When the reaction cyclo[CCHCHCHCHCH]* → cyclo[CCCHCHCHCH]* + H* on Ru/Si-terminated CsCl-type RuSi(110) precovered with 12.3 Si per nm² (0.97 nm² cell) is calculated with optB88-vdW//rev-vdW-DF2 (remark: the same calculation in rev-vdW-DF2 missed its lab check on clean surfaces' barriers; the barrier may be too high, as the path starts above the reactants' lowest state; the surface itself rearranges), the reverse activation barrier from the separately adsorbed products is 1.34 eV and the energy of the transition state less that on the clean surface, both relative to the gas is -0.01 eV. When SiHCl$_3$(ads) → SiHCl$_2$(ads) + Cl(ads) on Si-terminated PtSi(011), axes b < a < c, at an F precoverage of 5.1 nm⁻² (1.58 nm² cell) is calculated with rev-vdW-DF2 (remark: this method missed its lab check on clean surfaces' barriers; the surface itself rearranges; the layer rearranges into a higher form than its reference, and a lower one may exist), the reverse activation barrier from the separately adsorbed products is 1.57 eV.